Simulation summary

4H-carborundum, Sc<sub>Si</sub>–Sc<sub>Si</sub>, 4H polytype, charge -1, spin 1/2, on the quasi-cubic site of Si and the quasi-cubic site of Si, about C1 symmetry, nucleus: Si with 4 C at 1.81 to 1.89 Å, 1.81 Å from the atom with the most spin, mean of 2 alike
functional: PBEsol on HSE06 geometries
remark: the isotropic part lacks core polarization
A<sub>iso</sub>(²⁹Si): 13.1 MHz
anisotropic HF interaction constant b for ²⁹Si (defined by A∥ = a + 2b): 0.18 MHz